DFT results

According to r2SCAN+rVV10//rev-vdW-DF2, the Al(Me-amd)Cl2 adsorbate on Al-terminated NiAl(100) (Me-amd: N,N'-dimethylacetamidinate) (remark: the same calculation in rev-vdW-DF2 missed its lab check) has a binding energy to the surface (negative if bound) of -3.74 eV and a reaction energy of formation from solid aluminum and the gases CH4, NH3, HCl and H2 of -2.34 eV.
At the HSE06-D3//r2SCAN+rVV10 level, OH adsorbed on α-cristobalite SiO2(101) with 4.9 NH2 per nm² (coverage 0.61 per nm², intact) (remark: not checked against measurements; the surface is metastable, as it has a lower form; at best metastable, as a reacted form is lower in r2SCAN+rVV10) shows a ΔE_ads (negative means binding) of -0.43 eV.
At the r2SCAN+rVV10//rev-vdW-DF2 level, NH3 on PF3/Ir(111) at a precoverage of 2.9 PF3/nm² (surface cell area 1.03 nm²) (remark: the same calculation in rev-vdW-DF2 missed its lab check on clean surfaces) shows a binding energy to the surface (negative if bound) of -1.46 eV and an adsorption energy difference from the bare surface (positive if weaker) of 0.01 eV.
According to rev-vdW-DF2, (CH3)2NNH2 on NH/Ru(0001) at a precoverage of 9.8 NH/nm² (surface cell area 1.02 nm²) (remark: this method missed its lab check on clean surfaces) has a binding energy to the surface (negative if bound) of -0.65 eV.